Computed values

## barium nickel niobium oxide (Ba2NiNbO6) [P6_3mc], neutral O-site vacancy, O-rich conditions
r²SCAN+U results
formation energy E_f: 1.0 eV

## Lu2YN3 [P-3m1], neutral N vacancy, N-rich
DFT-r2SCAN results
formation energy E_f: 3.1 eV

## calcium magnesium zirconium nitride (CaMgZr2N4) [R3m], neutral N-site vacancy, N-rich conditions
DFT-r2SCAN results
formation energy E_f: 2.7 eV

## silver zirconium oxide (Ag4ZrO5) [C2/m], neutral O-site vacancy, O-rich conditions
DFT-r2SCAN results
formation energy E_f: 0.1 eV

## Sc3SiS2 [Immm], neutral S-site vacancy, S-rich conditions
DFT-r2SCAN results
formation energy E_f: 4.6 eV

## InAl3N4 [Pmn21], neutral N vacancy, N-rich
DFT-r2SCAN results
formation energy E_f: 4.8 eV

## CuAl2SnSiAs5 [Cm], neutral Cu vacancy, Cu-rich
DFT-r2SCAN results
formation energy E_f: 0.7 eV

## Mg-Ni-Pt compound Mg2Ni3Pt [P6_3/mmc], neutral Mg-site vacancy, Mg-rich conditions
DFT-r2SCAN results
formation energy E_f: 2.3 eV

## Mg6Pt5Zn [P2/m], neutral Pt vacancy, Pt-rich
DFT-r2SCAN results
formation energy E_f: 1.9 eV

## barium copper hafnium telluride (Ba2Cu2HfTe5) [C2/m], neutral Cu-site vacancy, Cu-rich conditions
DFT-r2SCAN results
formation energy E_f: 0.2 eV

## VSbO5 [Pnna], neutral O-site vacancy, O-rich conditions
DFT-r2SCAN results
formation energy E_f: 2.6 eV

## K3NaNi4Si4O14 [P312], neutral O vacancy, O-rich
r²SCAN+U results
formation energy E_f: 6.0 eV

## sodium strontium zinc oxide (NaSr5Zn6O12) [Pm], neutral O-site vacancy, O-rich conditions
DFT-r2SCAN results
formation energy E_f: 0.2 eV

## Th-Cu-Au compound Th2CuAu3 [P6/mmm], neutral Cu-site vacancy, Cu-rich conditions
DFT-r2SCAN results
formation energy E_f: 0.9 eV

## barium aluminum carbide (BaAl2C2) [P-3m1], neutral Al-site vacancy, Al-rich conditions
DFT-r2SCAN results
formation energy E_f: 3.7 eV

## Hf18Ti19Si17 [R3m], neutral Ti vacancy, Ti-rich
DFT-r2SCAN results
formation energy E_f: 0.6 eV